Computed values

Si(100)-(2×1), with one NH2 and one H on each dimer, and every NH2 on the same side of the row, reaction N-H* + MoO2Cl2 → N-MoO2Cl* + HCl (first ligand exchange), 1.18 nm² cell
functional: transition-state theory on r2SCAN+rVV10
remark: this method missed its lab check on barriers; the products lie above the transition state
log rate (base 10, s⁻¹ per free site) with the gas at 1 Torr as the initial state, at 400 °C: 4.2
base-10 logarithm of the rate constant (s⁻¹) at 100 °C, with the adsorbed state as the initial state: 6.8
base-10 logarithm of the rate constant (s⁻¹) at 200 °C, with the adsorbed state as the initial state: 8.0
base-10 logarithm of the rate constant (s⁻¹) at 300 °C, with the adsorbed state as the initial state: 8.7
base-10 logarithm of the rate constant (s⁻¹) at 400 °C, with the adsorbed state as the initial state: 9.3

amorphous SiO₂ surface with 4.1 OH nm⁻², etch step (*O)SiF3 + H2O(g) → *OH + SiF3(OH)(g) (H2O breaking the last Si-O back bond; once the site has reacted with 2 HF), one Si at the site coordinated before the step to F at 1.56, 1.57 and 1.57 Å and O at 1.60 Å, 1.45 nm² simulation cell
functional: transition-state theory on RPBE//r2SCAN+rVV10
remark: r2SCAN+rVV10 missed its lab check on barriers; one patch of a glass that a learned potential made; one site of one small amorphous model; the surface is metastable, as it has a lower form
lg(r/s⁻¹) per free surface site at 25 °C, starting from the gas at a pressure of 1 Torr: -17.6
lg(r/s⁻¹) per free surface site at 250 °C, starting from the gas at a pressure of 1 Torr: -9.6
lg(r/s⁻¹) per free surface site at 600 °C, starting from the gas at a pressure of 1 Torr: -5.3

Ge(111):Cl (1 Cl per top Ge), etch step (*Ge)3GeCl + MeOH(g) → (*Ge)3Ge(OCH3) + HCl(g) (MeOH replacing Cl), lateral cell size: 1.25 nm²
functional: transition-state theory on HSE06-D3(BJ)//r2SCAN+rVV10
remark: r2SCAN+rVV10 missed its lab check on barriers
log10 of the rate of passage through the TS in s⁻¹ per free site from the gas-phase reactant at 1 Torr and 25 °C: -18.2
log10 of the rate of passage through the TS in s⁻¹ per free site from the gas-phase reactant at 1 Torr and 250 °C: -10.3
log10 of the rate of passage through the TS in s⁻¹ per free site from the gas-phase reactant at 1 Torr and 600 °C: -5.9
log10 of the forward rate constant (s⁻¹) at 25 °C, starting from the adsorbed reactant: -10.9
log10 of the forward rate constant (s⁻¹) at 250 °C, starting from the adsorbed reactant: -2.1

β-Si3N4(0001) with 6.0 OH and 6.0 NH per nm², etch step (*N)SiF3 + H2O(g) → *NH + SiF3(OH)(g) (H2O breaking the last Si-N back bond; once the site has reacted with 2 HF), 1.50 nm² cell
functional: transition-state theory on r2SCAN+rVV10
remark: this method missed its lab check on barriers; the surface is metastable, as it has a lower form
log10 of the rate of passage through the TS in s⁻¹ per free site from the gas-phase reactant at 1 Torr and 25 °C: -12.0
log10 of the rate of passage through the TS in s⁻¹ per free site from the gas-phase reactant at 1 Torr and 250 °C: -6.2
log10 of the rate of passage through the TS in s⁻¹ per free site from the gas-phase reactant at 1 Torr and 600 °C: -3.0
log10 of the forward rate constant (s⁻¹) at 25 °C, starting from the adsorbed reactant: -11.1
log10 of the forward rate constant (s⁻¹) at 250 °C, starting from the adsorbed reactant: -1.3
log10 of the forward rate constant (s⁻¹) at 600 °C, starting from the adsorbed reactant: 3.8

H-covered diamond(111), reaction CH3(g) + H* → CH4(g) (abstraction by a radical) at a surface C atom, 0.88 nm² simulation cell
functional: transition-state theory on HSE06-D3(BJ)//r2SCAN+rVV10
remark: r2SCAN+rVV10 missed its lab check on barriers
log rate (base 10, s⁻¹ per free site) with the gas at 1 Torr as the initial state, at 700 °C: 2.5
log rate (base 10, s⁻¹ per free site) with the gas at 1 Torr as the initial state, at 900 °C: 2.8
log rate (base 10, s⁻¹ per free site) with the gas at 1 Torr as the initial state, at 1100 °C: 3.0

chlorine-covered silicon (001) 2×1 surface, reaction P(SiH3)3(g) + Cl* → P(SiH3)2* + SiH3Cl(g) (exchange with a surface group; the two bonds swap partners) at a surface Ge atom next to Ge, 2.36 nm² simulation cell
functional: transition-state theory on RPBE//r2SCAN+rVV10
remark: not checked against measurements
log rate (base 10, s⁻¹ per free site) with the gas at 1 Torr as the initial state, at 400 °C: -21.3
log rate (base 10, s⁻¹ per free site) with the gas at 1 Torr as the initial state, at 600 °C: -16.7
log rate (base 10, s⁻¹ per free site) with the gas at 1 Torr as the initial state, at 800 °C: -13.8
log rate (base 10, s⁻¹ per free site) with the gas at 1 Torr as the initial state, at 1000 °C: -11.7

clean Ge(001) 2×1, reaction SiH4(g) → SiH3* + H* (dissociative adsorption; SiH3 goes to the Ge atom and H to the Ga atom) at the two atoms of one dimer (bare Ge and bare Ga), 2.56 nm² simulation cell
functional: transition-state theory on HSE06-D3(BJ)//r2SCAN+rVV10
remark: r2SCAN+rVV10 missed its lab check on barriers
log rate (base 10, s⁻¹ per free site) with the gas at 1 Torr as the initial state, at 300 °C: -0.3
log rate (base 10, s⁻¹ per free site) with the gas at 1 Torr as the initial state, at 400 °C: 0.2
log rate (base 10, s⁻¹ per free site) with the gas at 1 Torr as the initial state, at 500 °C: 0.6
base-10 logarithm of the rate constant (s⁻¹) at 300 °C, with the adsorbed state as the initial state: 5.3
base-10 logarithm of the rate constant (s⁻¹) at 400 °C, with the adsorbed state as the initial state: 6.3
base-10 logarithm of the rate constant (s⁻¹) at 500 °C, with the adsorbed state as the initial state: 7.0